Computed values

## Cu self-adatom on Cu(100) with 25 at.% Cr in the outermost layer
DFT-PBEsol results
remark: the same calculation in r2SCAN+rVV10 missed its lab check on metal adatoms; the added element's arrangement is assumed
energy of adsorption from the free atom (negative for stable adsorption): -3.435 eV